Calculated properties

| Formula | Symmetry | System | Theory | Remark | Result |
|---|---|---|---|---|---|
| As₃Ga₂In | Cc, no. 9 | Ca at the In position (CaIn) | a hydrogen-like model (on r²SCAN+rVV10's band mass) | a hydrogen-like estimate | defect's acceptor level, above the valence-band top 0.02 eV; defect's deepest level, from the nearer band edge 0.02 eV |
| HfSe2 | P-3m1 | interstitial N | a hydrogen-like model (on r²SCAN+rVV10's band mass) | a hydrogen-like estimate | defect's acceptor level, above the valence-band top 0.01 eV; defect's deepest level, from the nearer band edge 0.01 eV |
| MgZn4Te5 | P3m1 | Sb on Te's site | r²SCAN+rVV10, against HSE06's band edges | - | defect's acceptor level, above the valence-band top 0.72 eV; defect's deepest level, from the nearer band edge 0.72 eV |
| Hf₇O₁₆Ti | P-1, no. 2 | Er at the Ti position (ErTi) | r²SCAN, against HSE06's band edges | - | defect's acceptor level, above the valence-band top 0.74 eV; defect's deepest level, from the nearer band edge 0.74 eV |
| SeTeZn₂ | R3m, no. 160 | As at the Se position (AsSe) | a hydrogen-like model (on r²SCAN+rVV10's band mass) | a hydrogen-like estimate | defect's acceptor level, above the valence-band top 0.06 eV; defect's deepest level, from the nearer band edge 0.06 eV |
| Ag₂CdSSe₃Si | Cm, no. 8 | As at the S position (AsS) | r²SCAN+rVV10, against HSE06's band edges | - | defect's acceptor level, above the valence-band top 0.86 eV; defect's deepest level, from the nearer band edge 0.66 eV; peak of the defect's emission 0.66 eV; defect's classical barrier to capture 0.55 eV |
| BeMgSe₂ | I-42d, no. 122 | Ag at the Mg position (AgMg) | r²SCAN, against HSE06's band edges | - | defect's acceptor level, above the valence-band top 1.29 eV; defect's deepest level, from the nearer band edge 1.29 eV |
| Ga7AlAs8 | F-43m | Fe on Al's site | r²SCAN, against HSE06's band edges | - | defect's acceptor level, above the valence-band top 0.73 eV; defect's deepest level, from the nearer band edge 0.73 eV |
| β-Ga₂O₃ | C2/m, no. 12 | Sr at the Ga position (SrGa) | r²SCAN, against HSE06's band edges | - | defect's acceptor level, above the valence-band top 1.33 eV; defect's deepest level, from the nearer band edge 1.33 eV |
| AlCuTe₄Zn₂ | I-42m, no. 121 | Li at the Al position (LiAl) | r²SCAN, against HSE06's band edges | - | defect's acceptor level, above the valence-band top 0.11 eV; defect's deepest level, from the nearer band edge 0.40 eV |
| AlCNSi | P3m1, no. 156 | Mg at the Al position (MgAl) | r²SCAN, against HSE06's band edges | - | defect's acceptor level, above the valence-band top 0.75 eV; defect's deepest level, from the nearer band edge 0.75 eV |
| CdSe₃Zn₂ | Cc, no. 9 | Au at the Cd position (AuCd) | r²SCAN+rVV10, against HSE06's band edges | - | defect's acceptor level, above the valence-band top 0.91 eV; defect's deepest level, from the nearer band edge 0.91 eV |